OFR2 predicts that Ga₆Al₂P₄SbAs₃ (No. 8) (remark: doubtful: it includes the strain energy of another functional's geometry) has an E_mix (ref. Ga₃AlP₂Sb₂ and Ga₃AlP₂As₂, both Pm) of 11.45 meV/atom.